First-principles data

Formula  Space group  Case  Theory  Remark  Result
BaGePd₂  P6₃/mmc  neutral vacant palladium site, 32 atoms per supercell  AM05  -  density of electronic states g(E) within roughly 0.4 eV on either side of the Fermi level 0.579 states/eV per atom
Se₄SnV  P2/m  -  rev-vdW-DF2  doubtful: the cell and its end members may not have kept one structure  energy of mixing ΔE_mix (reference states: SnSe₂ and VSe₂, both in space group P-3m1) 70.43 meV per atom
BN₄PSi  R3  neutral vacant boron site, 56 atoms per supercell  r2SCAN+rVV10  -  computed maximum bandgap in the neighbourhood of the Fermi energy 3.812 eV; computed gap between the highest occupied and lowest unoccupied levels 0.107 eV
Co₁₂NiPtRh₂  I4/mmm  -  PET-OMat-S (machine-learned potential)  -  formation energy per atom 0.02 eV per atom
Cr₃Cs₂KTe₆  C2/m  -  r²SCAN  -  total magnetic moment per atom 0.75 μB/atom
Au5CuSn6  P-31m  (10-10) surface, 6.4 Å film  r²SCAN  -  work function Φ 4.47 eV
Ir₄Ru(110) surface  I4/m  4.3 Å thick film  HSE06  -  computed VBM–CBM gap 0.00 eV
Na3LuCl6  R3  neutral Na vacancy (site 3 of 3), 30-atom cell  TASK  -  total spin moment per cell 1 μ_B; largest atomic spin magnetic moment 0.126 μ_B
La2ScAg  P4mm  neutral Ag vacancy, 32-atom cell  r²SCAN  -  mean outward NN displacement Δr around the defect -0.063 angstrom; greatest distance moved by any host atom 0.131 angstrom
Cr₂In₃O₁₂Sc  Amm2  -  r²SCAN  -  CBM effective mass 1.38 m_0
MgS₂(001) surface  Pa-3  15.2 Å thick film  LDA  doubtful: it includes the strain energy of another functional's geometry  surface energy per unit area 0.59 J m⁻²
LiNa₂S₄Ta  P-42m  -  HSE06  -  computed maximum bandgap in the neighbourhood of the Fermi energy 4.180 eV; computed gap between the highest occupied and lowest unoccupied levels 4.180 eV